Computed values

Formula & Space group & Case & Theory & Remark & Result \\
\hline
Zr2Ni2Sn & P42/mnm & (100) surface, no spin & r2SCAN & - & vacuum work function 3.6 eV \\
NbSb31O48 & P1 & - & r2SCANh & - & ΔHf -1.4 eV per atom \\
CaY2MgAl2Hf2O12 & I-42d & - & an estimate of Ce³⁺'s light (r2SCAN+U ΔSCF and a learned potential's force constants) & - & estimated ΔE_Stokes(Ce³⁺) 0.23 eV; estimated bandwidth of each component of the Ce³⁺ emission doublet at 300 K 203 meV \\
Na3BO3 & P63/m & - & HSE06 & - & ΔHf -2.0 eV per atom \\
GaVO4(0001) & R-3 & - & r2SCAN+rVV10 & - & ionization potential (semilocal DFT) 9.38 eV; electron affinity χ from a semilocal functional 6.26 eV \\
Li2CaZrF8 & P-1 & - & HSE06 & - & theoretical band gap Eg 7.5 eV \\
Cu6Hg3Sb4S12(25-70) & R3 & - & r2SCAN & may be polar & surface energy γ 0.4 J/m² \\
SrAl2Ge2 & P63/mmc & - & r2SCAN & - & mean atomic volume 23 Å^3/atom \\
CuBe3(1 0 2) & P-4m2 & - & r2SCAN & - & surface energy γ 2.4 J/m² \\
Ca3V12O29(BO3) & P1 & - & HSE06 & the magnetic order is undecided & largest local moment 0.77 Bohr magnetons; volume magnetization μ0M 0.10 T; energy of the lowest non-ferromagnetic order relative to the ferromagnetic state 0.0 meV per magnetic atom \\
KC3H3O4N2·H2O & Pnnm & - & r2SCAN & - & net spin moment 0.0 Bohr magnetons per atom \\
Cu2SiSe3 & Cc & - & HSE06 & - & theoretical smallest direct gap 1.45 eV; theoretical band gap in the presence of spin-orbit coupling 1.41 eV \\